DFT results

With scalar-relativistic Hartree-Fock, we obtain for an isolated pair of neutral K and Tl atoms (lowest electronic state found, relative to the separate atoms) (remark: not checked against measurements) an interaction energy (0.3 Å apart) of 8859.0 eV, an interaction energy (0.35 Å apart) of 5975.7 eV, an interaction energy (0.4 Å apart) of 4141.3 eV, an interaction energy (0.45 Å apart) of 2942.3 eV, an interaction energy (0.5 Å apart) of 2147.2 eV and an interaction energy (0.6 Å apart) of 1225.9 eV.
Calculations on a free pair of neutral helium and yttrium atoms (most stable electronic state found, E = 0 for the dissociated atoms) with scalar-relativistic MP2 (remark: not checked against measurements) yield an interaction energy (0.7 Å apart) of 77.77 eV, an interaction energy (0.8 Å apart) of 50.68 eV, an interaction energy (0.9 Å apart) of 34.15 eV, an interaction energy (1 Å apart) of 23.36 eV, an interaction energy (1.1 Å apart) of 16.00 eV and an interaction energy (1.2 Å apart) of 10.91 eV.
With scalar-relativistic r2SCAN, we obtain for a free pair of neutral fluorine and bromine atoms (most stable electronic state found, E = 0 for the dissociated atoms) (remark: not checked against measurements) an interaction energy (0.45 Å apart) of 878.4 eV, an interaction energy (0.5 Å apart) of 650.0 eV, an interaction energy (0.6 Å apart) of 377.3 eV, an interaction energy (0.7 Å apart) of 223.4 eV, an interaction energy (0.8 Å apart) of 129.2 eV and an interaction energy (0.9 Å apart) of 73.24 eV.
Calculations on an isolated pair of neutral Zr and Tl atoms (lowest electronic state found, relative to the separate atoms) with scalar-relativistic PBE0 (remark: not checked against measurements; lacks spin-orbit coupling, which matters here) yield an interaction energy (1.8 Å apart) of 11.37 eV, an interaction energy (2 Å apart) of 4.631 eV, an interaction energy (2.2 Å apart) of 1.113 eV, an interaction energy (2.4 Å apart) of -0.613 eV and an interaction energy (2.6 Å apart) of -1.321 eV.
Calculations on an isolated pair of neutral Be and Br atoms (lowest electronic state found, relative to the separate atoms) with scalar-relativistic PBE0 (remark: not checked against measurements) yield an interaction energy (0.35 Å apart) of 855.5 eV, an interaction energy (0.4 Å apart) of 622.9 eV, an interaction energy (0.45 Å apart) of 455.3 eV, an interaction energy (0.5 Å apart) of 336.5 eV, an interaction energy (0.6 Å apart) of 193.2 eV and an interaction energy (0.7 Å apart) of 118.8 eV.
With scalar-relativistic Hartree-Fock, we obtain for a free pair of neutral hydrogen and barium atoms (most stable electronic state found, E = 0 for the dissociated atoms) (remark: not checked against measurements) an interaction energy (0.05 Å apart) of 10383.6 eV, an interaction energy (0.07 Å apart) of 6480.4 eV, an interaction energy (0.1 Å apart) of 3763.5 eV, an interaction energy (0.125 Å apart) of 2615.7 eV, an interaction energy (0.15 Å apart) of 1923.2 eV and an interaction energy (0.2 Å apart) of 1157.3 eV.
Calculations on a free pair of neutral strontium and tellurium atoms (most stable electronic state found, E = 0 for the dissociated atoms) with scalar-relativistic MP2 (remark: not checked against measurements) yield an interaction energy (0.4 Å apart) of 5449.0 eV, an interaction energy (0.45 Å apart) of 3877.1 eV, an interaction energy (0.5 Å apart) of 2861.3 eV, an interaction energy (0.6 Å apart) of 1666.1 eV, an interaction energy (0.7 Å apart) of 1000.0 eV and an interaction energy (0.8 Å apart) of 605.1 eV.
Calculations on a free pair of neutral neon and rhodium atoms (most stable electronic state found, E = 0 for the dissociated atoms) with scalar-relativistic ωB97M-V (remark: not checked against measurements) yield an interaction energy (1.8 Å apart) of 1.710 eV, an interaction energy (2 Å apart) of 0.654 eV, an interaction energy (2.2 Å apart) of 0.249 eV, an interaction energy (2.4 Å apart) of 0.140 eV, an interaction energy (2.6 Å apart) of 0.103 eV and an interaction energy (2.8 Å apart) of 0.002 eV.
Calculations on an isolated pair of neutral Kr and Nb atoms (lowest electronic state found, relative to the separate atoms) with scalar-relativistic CCSD(T) (remark: not checked against measurements) yield an interaction energy (0.9 Å apart) of 297.5 eV, an interaction energy (1 Å apart) of 196.7 eV, an interaction energy (1.1 Å apart) of 131.3 eV, an interaction energy (1.2 Å apart) of 88.73 eV, an interaction energy (1.3 Å apart) of 60.00 eV and an interaction energy (1.4 Å apart) of 40.90 eV.
With scalar-relativistic MP2, we obtain for a free pair of neutral carbon and germanium atoms (most stable electronic state found, E = 0 for the dissociated atoms) (remark: not checked against measurements) an interaction energy (0.4 Å apart) of 786.4 eV, an interaction energy (0.45 Å apart) of 555.5 eV, an interaction energy (0.5 Å apart) of 398.6 eV, an interaction energy (0.6 Å apart) of 216.9 eV, an interaction energy (0.7 Å apart) of 126.0 eV and an interaction energy (0.8 Å apart) of 76.21 eV.
With scalar-relativistic r2SCAN, we obtain for a free pair of neutral fluorine and tungsten atoms (most stable electronic state found, E = 0 for the dissociated atoms) (remark: not checked against measurements) an interaction energy (0.2 Å apart) of 10382.2 eV, an interaction energy (0.25 Å apart) of 6369.2 eV, an interaction energy (0.3 Å apart) of 4113.6 eV, an interaction energy (0.35 Å apart) of 2730.4 eV, an interaction energy (0.4 Å apart) of 1877.6 eV and an interaction energy (0.45 Å apart) of 1333.0 eV.
With scalar-relativistic Hartree-Fock, we obtain for a free pair of neutral sodium and chromium atoms (most stable electronic state found, E = 0 for the dissociated atoms) (remark: not checked against measurements) an interaction energy (0.45 Å apart) of 773.1 eV, an interaction energy (0.5 Å apart) of 559.3 eV, an interaction energy (0.6 Å apart) of 316.4 eV, an interaction energy (0.7 Å apart) of 197.8 eV, an interaction energy (0.8 Å apart) of 133.7 eV and an interaction energy (0.9 Å apart) of 91.39 eV.
With scalar-relativistic MP2, we obtain for an isolated pair of neutral Xe and Re atoms (lowest electronic state found, relative to the separate atoms) (remark: not checked against measurements) an interaction energy (1.1 Å apart) of 216.5 eV.
Calculations on a free pair of neutral helium and lanthanum atoms (most stable electronic state found, E = 0 for the dissociated atoms) with scalar-relativistic Hartree-Fock (remark: not checked against measurements) yield an interaction energy (1.4 Å apart) of 7.783 eV, an interaction energy (1.5 Å apart) of 5.472 eV, an interaction energy (1.6 Å apart) of 3.824 eV, an interaction energy (1.8 Å apart) of 1.867 eV, an interaction energy (2 Å apart) of 0.958 eV and an interaction energy (2.2 Å apart) of 0.542 eV.
With scalar-relativistic PBE0, we obtain for a free pair of neutral zirconium and palladium atoms (most stable electronic state found, E = 0 for the dissociated atoms) (remark: not checked against measurements) an interaction energy (1.3 Å apart) of 43.29 eV, an interaction energy (1.4 Å apart) of 25.65 eV, an interaction energy (1.5 Å apart) of 14.53 eV, an interaction energy (1.6 Å apart) of 7.559 eV, an interaction energy (1.8 Å apart) of 0.568 eV and an interaction energy (2 Å apart) of -1.964 eV.
Calculations on an isolated pair of neutral Co and Rb atoms (lowest electronic state found, relative to the separate atoms) with scalar-relativistic CCSD(T) (remark: not checked against measurements) yield an interaction energy (1.4 Å apart) of 16.58 eV, an interaction energy (1.5 Å apart) of 10.66 eV, an interaction energy (1.6 Å apart) of 7.093 eV, an interaction energy (1.8 Å apart) of 3.099 eV, an interaction energy (2 Å apart) of 1.267 eV and an interaction energy (2.2 Å apart) of 0.343 eV.